DFT (PBEsol) run on diffusion of the interstitial Cu along the Σ13 (31-40) twin boundary in WC-type TaN (remark: not checked against measurements; a path might leave an antisite behind) finished: excess migration barrier over bulk for the easiest direction = -1.86 eV, migration barrier in the easiest direction minus the bulk's, plus the segregation energy = -7.35 eV